α-cristobalite SiO2(101) with 4.9 single silanols per nm², reaction O-Si(OEt)3* + H2 → O-SiH(OEt)2* + EtOH (co-reactant's ligand exchange; following O-H* + Si(OEt)4 → O-Si(OEt)3* + EtOH; the grafted Si is bonded to one O of the surface), 1.63 nm² cell by rev-vdW-DF2//r2SCAN+rVV10 (remark: r2SCAN+rVV10 missed its lab check on barriers) -> reaction barrier with respect to the adsorbed initial state 2.00 eV, saddle-point energy relative to the reactant asymptote 1.94 eV, reverse activation energy relative to the adsorbed products 1.17 eV, overall barrier for reaction and desorption, taken as the largest uphill energy difference from any earlier to any later state 2.00 eV
H-covered Si(110) surface, apart from the reacting sites, reaction I* + H* → HI(g) (recombinative desorption) at two top atoms that face each other across a trough (Si-I and Si-H), 1.25 nm² simulation cell by RPBE//r2SCAN+rVV10 (remark: r2SCAN+rVV10 missed its lab check on barriers; no saddle was found) -> energy barrier 2.57 eV